Computed values

1. dissociation of adsorbed CH3NH2 into adsorbed CH3NH and H on the Al/Sc-terminated Al3Sc(111) surface: r²SCAN+rVV10//rev-vdW-DF2 (remark: not checked against measurements) reaction energy for separately adsorbed reactants and products -0.36 eV
2. reaction Mo(CH2CHCH2)(Cp)* → Mo(Cp)* + CH2CHCH2* on Mo(321): rev-vdW-DF2 (remark: this method puts whole depositions too far uphill) reaction energy for separately adsorbed reactants and products -0.09 eV
3. N2* → 2 N* on Cu(111): optB88-vdW//rev-vdW-DF2 (remark: not checked against measurements) reaction energy for separately adsorbed reactants and products 2.74 eV
4. surface reaction CH3CH2CH2CH2_ads → CH3CH2CH2CH_ads + H_ads on single-crystal W(110): r²SCAN+rVV10//rev-vdW-DF2 (remark: not checked against measurements) reaction energy for separately adsorbed reactants and products -0.64 eV